Simulation summary

the gas-phase dissociation ZrCl2(NEt2)⁻ → ZrCl2⁻ + NEt2 by ωB97M-V//ωB97X-D3(BJ) (remark: not checked against measurements) => E_diss at 0 K 3.35 eV
loss of H⁻ from the loosely bound GeH2(NH3)⁻ complex to give GeH(NH3) in the gas phase by ωB97M-V//ωB97X-D3(BJ) (remark: not checked against measurements) => E_diss at 0 K 2.60 eV